Crystal	Space group	Functional	Direct-transition absorption onset at α = 1 × 10⁴ cm⁻¹ [eV]	Calculated excess of the optical onset over the energy gap [eV]	Direct-transition absorption onset at α = 10 × 10⁴ cm⁻¹ [eV]	α_direct at λ = 589 nm [per μm]	Maximum theoretical PV efficiency for a 0.5-micrometer-thick absorber (direct absorption only) [%]
orthorhombic rubidium lithium lead bromide Rb₂LiPbBr₅	Cmc2₁, no. 36	r²SCAN+rVV10 shifted to the HSE06 gap	4.07	0.25	4.89	0.00	0.0
C8H8CoN4O2S2	P21/c	r²SCAN+rVV10 shifted to the HSE06 gap	3.06	0.30	3.39	0.00	3.9